## α-quartz SiO₂ (#154), silicon-site technetium, charge +2, spin 1/2, about C2 symmetry, nucleus: O with 1 Si at 1.74 Å and 1 Tc at 1.74 Å, 1.74 Å from the atom with the most spin, mean of 2 alike
hybrid DFT (HSE06) results
¹⁷O HFC principal value Aii (lowest in magnitude): 10.1 MHz
oxygen-17 hyperfine interaction tensor eigenvalue with the middle absolute value: 13.3 MHz
largest-magnitude principal value of the ¹⁷O hyperfine tensor: -48.9 MHz
core-polarization contribution to the ¹⁷O isotropic hyperfine coupling constant: 13.9 MHz

## amorphous In-Ga-Zn-O (In:Ga:Zn = 1:1:4), O vacancy (charge +1; the missing O was bonded to 1 Ga and 3 Zn; nearest metals Ga at 1.7 Å, Zn at 1.7 Å, Zn at 2.2 Å, Zn at 2.6 Å and Zn at 2.9 Å)
LAK on r2SCAN geometries results
remark: not checked against measurements; a learned potential made the glass; this form is never the stable one in HSE06
rms EPR linewidth ΔB_rms (whole pattern, In, Ga and H hyperfine structure): 100.3 mT
rms EPR linewidth ΔB_rms (whole pattern, In, Ga and H hyperfine structure, top-contributing nucleus left out): 4.4 mT
normalized participation ratio of the spin density (~160-atom cell): 0.040